Calculated properties

Compound  Space group  System  Theory  Remark  Result
YRhAu2  I4/mmm  (100) surface, 8.0 Å film  HSE06  -  computed band gap 0.00 eV
MgYAuAg  -  (110) film, about 7 Å thick  PBEsol  -  N(E) within ~0.2 eV of E_F 0.632 states/eV per atom
orthorhombic CoPd₃Ni₃  Imm2, No. 44  -  PBEsol+DMFT  -  largest local d moment surviving at long times in the paramagnet 1.733 Bohr magnetons; largest instantaneous d-electron local moment 1.940 Bohr magnetons
orthorhombic LaNi₂Ga₅  Immm, No. 71  -  PET-OMat-S (machine-learned potential)  -  volume 17.3 Å^3/atom
FeGa3  P42/mnm  Pt substituting for Ga (3-fold site), 8.33% Pt  TM  doubtful: the moment doesn't fit the electron count, so bands are partly filled on this k-mesh  total magnetic moment per cell 3.587 Bohr magnetons; maximum spin magnetic moment on a single atom 1.112 Bohr magnetons
monoclinic WMoSe₂Te₂  Cm, No. 8  2D form, 3 ML  r2SCAN-L  -  effective mass of electrons 0.56 mₑ
monoclinic SrBeF₄  P2₁/c, No. 14  Al_Be, 1 of 8 replaced  r2SCAN+D3(BJ)-ATM  -  total magnetic moment per cell 1 Bohr magnetons; maximum spin magnetic moment on a single atom 0.089 Bohr magnetons
KBPO4F  Cc  neutral P vacancy, 48-atom cell  TM  -  total magnetic moment per cell 1.002 Bohr magnetons; maximum spin magnetic moment on a single atom 0.685 Bohr magnetons